Within hybrid DFT (HSE06), a complex of substitutional sulfur on the nitrogen site and substitutional cadmium on the gallium site in GaN (gallium nitride) (charge +1, spin 1/2, about C1 symmetry, nucleus: Ga with 4 N at 1.93 to 1.95 Å, 1.95 Å from the atom with the most spin, the higher in isotropic coupling's size of 2 such) (remark: the isotropic part lacks core polarization) is found to have a gallium-69 hyperfine parameter along the principal axis of weakest coupling of -91.1 MHz, a ⁶⁹Ga A-tensor eigenvalue of intermediate magnitude of -96.5 MHz and a gallium-69 hyperfine parameter along the principal axis of strongest coupling of -97.7 MHz.
Within hybrid DFT (HSE06), a vacancy of P next to interstitial H in zinc-blende GaP in F-43m (charge -1, spin 1/2, about Cs symmetry, nucleus: Ga with 1 H at 2.29 Å and 3 P at 2.39 to 2.40 Å, with the most spin) (remark: the isotropic part lacks core polarization) is found to have a gallium-69 hyperfine parameter along the principal axis of weakest coupling of 2334 MHz, a ⁶⁹Ga A-tensor eigenvalue of intermediate magnitude of 2338 MHz and a gallium-69 hyperfine parameter along the principal axis of strongest coupling of 2556 MHz.
Within hybrid DFT (HSE06), a complex of a gallium antisite on the arsenic site and substitutional carbon on the arsenic site in GaAs (gallium arsenide) (charge 0, spin 1/2, about Cs symmetry, nucleus: Ga with 4 As at 2.45 to 2.48 Å, 6.04 Å from the atom with the most spin, mean of 2 alike) (remark: probably depends on the cell's size; the isotropic part lacks core polarization) is found to have a gallium-69 hyperfine parameter along the principal axis of weakest coupling of 11.8 MHz, a ⁶⁹Ga A-tensor eigenvalue of intermediate magnitude of 12.2 MHz and a gallium-69 hyperfine parameter along the principal axis of strongest coupling of 25.7 MHz.